ZrCu2In, slab model of the (110) surface, ca. 9 Å thick, outermost copper exchanged for gold by GGA-PBEsol → average nearest-neighbor distance ⟨dNN⟩ 2.724 Å, vertical distance between the top and bottom atoms 7.716 Å, minimum distance d_min from a substitution site to any atom in the rest of the slab 2.771 Å
montebrasite (LiHAlPO5), neutral vacancy on the Al sublattice (V(Al)) (site 2 of 2), 36-atom supercell, referenced to the pure elements by HSE (remark: doubtful: it includes the strain energy of another functional's geometry) → ΔEf 14.73 eV
Cd3Hg2Zn3S8 (P3m1), neutral Cd interstitial, 48-atom cell, from the pure elements by GGA-PBEsol → ΔEf 1.48 eV
tetragonal BeGaAlSe4 (I-4, no. 82), neutral vacancy on the Al sublattice (V(Al)), 56-site supercell by HSE → calculated widest DOS gap near the Fermi level EF 1.677 eV, calculated gap between the highest occupied and lowest unoccupied levels 0.588 eV, total spin moment ms of the cell 3 μB, maximum local spin moment 0.362 μB